First-principles data

With HSE06@PBE, we obtain for Na2CaOF2 in P4/mmm a theoretical bandgap of 3.79 eV.

Calculations on ZrSi₂O₆ in No. 21 (under biaxial strain of +2.4% in the (001) plane) with r²SCAN yield a theoretical bandgap of 5.51 eV.